[PBEsol ΔSCF on r2SCAN+rVV10 geometries] p(2×1)-O/Mo(110) (0.5 ML, threefold hollow), surface Mo atom (bonded to 2 O and 10 Mo, and to N of the adsorbate; 1.1 Å below the adsorbate-free surface's top heavy atom) beside intact adsorbed benzotriazole, areal coverage of 0.89 per square nanometer (remark: its lab check passed, but had no case like this): core-level Mo 3d5/2 binding energy (from the Fermi level, calibrated to one measured line) = 228.36 eV, core-level Mo 3d5/2 binding-energy shift (relative to the substrate's own line) = 0.46 eV